First-principles data

According to PBEsol, Ba2SrZn [No. 35] (remark: doubtful: it relaxed to a cell whose proportions differ from the given one's by over 8%) has an average volume per atom of 42.4 A^3/atom.
At the r2SCAN level, Pt5Au [P4/mmm] (at 15 GPa) shows an average volume per atom of 14.8 A^3/atom.